We ran DFT-PBE on a neutral P vacancy (next to 1 Al and 3 Ga) in GaAlP2 [R3m] (28-atom cell) (remark: doubtful) and found that its total spin moment m_s of the cell is 0.026 μ_B and its largest local spin magnetic moment μ_spin is 0.002 μ_B.

We ran DFT (LDA) on molybdenum-site bismuth (BiMo) in ordered W0.5Mo0.5S2 [P-6m2] (1 out of 4) (remark: doubtful) and found that its total spin moment m_s of the cell is 0.000 μ_B and its largest local spin magnetic moment μ_spin is 0.000 μ_B.

We ran DFT-PBE on strontium-site bismuth (BiSr) in KSrCO3F [Amm2] (+2% biaxial strain in the (11-20) plane, 1/4 doping) and found that its total spin moment m_s of the cell is 1 μ_B and its largest local spin magnetic moment μ_spin is 0.227 μ_B.

We ran DFT-PBEsol on a neutral vacant titanium site (VTi) in CdTiO3 [Imma] (supercell size: 40 atoms) (remark: doubtful: the moment doesn't fit the electron count, so bands are partly filled on this k-mesh) and found that its total spin moment m_s of the cell is 3.837 μ_B and its largest local spin magnetic moment μ_spin is 0.359 μ_B.

When a neutral vacant hafnium site (VHf) in Hf3GeO8 [P-43m] (supercell size: 24 atoms) is calculated with WC, the total spin moment m_s of the cell is 4 μ_B and the largest local spin magnetic moment μ_spin is 0.586 μ_B.

We ran DFT (LDA) on tin-site tantalum (TaSn) (site 2 of 4) in ordered SnS1.25Se0.75 [P3m1] (x_Ta = 25%) (remark: doubtful) and found that its total spin moment m_s of the cell is 0.088 μ_B and its largest local spin magnetic moment μ_spin is 0.037 μ_B.

When the neutral fluorine interstitial (F_i) in ordered Cd0.5Zn0.5O [P-4m2] (supercell size: 32 atoms) is calculated with SCAN, the total spin moment m_s of the cell is 1 μ_B and the largest local spin magnetic moment μ_spin is 0.268 μ_B.

We ran DFT-PBEsol on arsenic-site sulfur (SAs) (next to 4 Al) in InGaAl4As6 [P2] (1 out of 12) (remark: doubtful) and found that its total spin moment m_s of the cell is 0.167 μ_B and its largest local spin magnetic moment μ_spin is 0.007 μ_B.